[AM05] orthorhombic CoCu₃ (space group Cmmm) (remark: doubtful: it includes the strain energy of another functional's geometry): formation energy = 0.13 eV/atom
[GGA-PBEsol] tetragonal HfZr₂NbO₈ (space group I-42m): formation energy = -3.28 eV/atom
[LDA] hexagonal ordered GaSe₀.₅S₀.₅ (space group P-6m2) (remark: doubtful: it includes the strain energy of another functional's geometry): formation energy = -0.62 eV/atom
[r2SCAN+rVV10] orthorhombic Sn₂AsI (space group Pmc2₁) (remark: doubtful: it includes the strain energy of another functional's geometry): formation energy = -0.13 eV/atom
[GGA-PBEsol] trigonal ordered Ga₀.₅Al₀.₅N (space group P3m1), P3m1 configuration, 33% heteroatomic pairs: formation energy = -1.07 eV/atom
[GGA-PBE] Ca3Pb3Nb4S16 (space group C2/m) (remark: doubtful: it includes the strain energy of another functional's geometry): formation energy = -0.95 eV/atom
[PBE+D3(BJ)] monoclinic NbSnS₂Se₂ (space group Cm): formation energy = -0.54 eV/atom
[GGA-PBE] rhombohedral La₂PbSnO₆ (space group R-3): formation energy = -2.39 eV/atom
[AM05] L12 Fe₃Ga (space group Pm-3m) (remark: doubtful: it includes the strain energy of another functional's geometry): formation energy = -0.15 eV/atom
[GGA-PBE] MgNiCr4O8 (space group F-43m) (remark: doubtful: it includes the strain energy of another functional's geometry): formation energy = -1.90 eV/atom
[GGA-PBEsol] BeSnCTe (space group I212121): formation energy = 0.48 eV/atom
[r2SCAN+D3(BJ)] orthorhombic ordered In₀.₅Al₀.₅As₀.₅P₀.₅ (space group Pmn2₁) (remark: doubtful: it includes the strain energy of another functional's geometry): formation energy = -0.51 eV/atom
[vdW-DF2] monoclinic ordered Mg₀.₂₅Zn₀.₇₅O (space group Cm): formation energy = -2.13 eV/atom
[r²SCAN] orthorhombic Mg₂PbSnS₄ (space group Cmmm): formation energy = -0.96 eV/atom
[PET-OMat-S (machine-learned potential)] NbCoAl10 (space group R-3): formation energy = -0.16 eV/atom
[GGA-PBEsol] tetragonal CeRuSi (space group P4/nmm): formation energy = -0.73 eV/atom